DFT results

ordered Ba$_{1.5}$Sr$_{1.5}$Au$_{2}$Zn$_{2}$As$_{4}$ [C2/m, no. 12] by HSE06 (remark: doubtful: it includes the strain energy of another functional's geometry) -> E$_{mix}$ (ref. Ba$_{3}$Au$_{2}$Zn$_{2}$As$_{4}$ and Sr$_{3}$Au$_{2}$Zn$_{2}$As$_{4}$, both P$\bar{3}$m1) 6.790 meV atom⁻¹